At the DFT (PBEsol) level, HfWCS [P-6m2, hexagonal] shows a V/N of 14 Å³ per atom.